DFT results

| Formula | Space group | Case | Method | Frequency of the lowest Γ-point optical mode (negative values denote imaginary frequencies) [cm-1] |
|---|---|---|---|---|
| CuGaRhTi | F$\bar{4}$3m, no. 216 | +2.4% biaxial strain in the (111) plane, other dimensions held | hybrid DFT (HSE06) | 73.41 |